Computed values

* am-HfO2 with a surface OH concentration of 6.7 per nm², surface Hf atom (bonded to 6 O, and to O of the adsorbate; 3.2 Å below the adsorbate-free surface's top heavy atom) beside reacted HCOOH (split into CHO2 (on Hf) and H (on O)), adsorbed at a surface density of 0.84 × 10¹⁴ per cm²: PBEsol ΔSCF on r2SCAN+rVV10 geometries (remark: its lab check passed, but had no case like this; one small patch, and a learned potential made the glass; other products may be lower; less sure for a transition metal in a compound) binding energy offset of the hafnium 4f7/2 photoemission peak from the substrate's own peak 0.19 eV
* α-cristobalite SiO2(101) with 4.9 single silanols per nm², Hf atom (in CH4Cl2HfN; bonded to N and 2 Cl, and to 2 O of the surface) of the adsorbed product of the step O-HfCl3* + MeNH2 → O-HfCl2(NHMe)* + HCl (earlier: HfCl4 binds at O-H and loses Cl as HCl), coverage 0.61 per nm²: r2SCAN ΔSCF on r2SCAN+rVV10 geometries (remark: not checked against measurements; the product may have lower forms; less sure for a transition metal in a compound) ΔBE(Hf 4f7/2) vs. gas-phase HfCl4 (reference Hf bonded to 4 Cl) -1.42 eV, Hf 4f7/2 BE shift, initial-state part (reference: Hf bonded to 4 Cl in gas-phase HfCl4) -0.84 eV, Hf 4f7/2 final-state shift (screening part only) vs. Hf bonded to 4 Cl in HfCl4(g) -0.58 eV